[r2SCAN meta-GGA] tetragonal Nb5W4 (space group I4/mmm): volumetric mass density = 13.06 g/cc, E_hull (compound itself excluded from the hull) = 14 meV per atom, cohesion energy = 7.15 eV atom⁻¹, D(EF) = 0.70 per eV per atom
[r2SCAN+rVV10] tetragonal Al2CS (space group I-42d): volumetric mass density = 2.69 g/cc, E_hull (compound itself excluded from the hull) = -22 meV per atom, cohesion energy = 5.30 eV atom⁻¹